Computed values

The (101) facet of Ga2TiZr2 (P4/mbm) (11.6 Å film) was studied in PBEsol, where its DOS within ~0.2 eV of E_F equals 1.088 states/eV per atom, its spin polarisation in the vicinity of the Fermi level equals -3.75 % and its maximum atom-resolved spin moment equals 0.502 Bohr magnetons.